Sn₄TeSe₃ (Pm3̄m) by PBE (remark: doubtful: the cell and its end members may not have kept one structure) -> excess enthalpy over a mechanical mixture of Fm3̄m SnTe and Fm3̄m SnSe 22.97 meV atom⁻¹